Simulation summary

NaPbIrH6 (F-43m), substitutional Bi impurity at the Pb site (BiPb), 1 out of 4; DFT-PBEsol (remark: doubtful); net spin moment of the cell 0.332 μB; largest spin moment on one atom 0.028 μB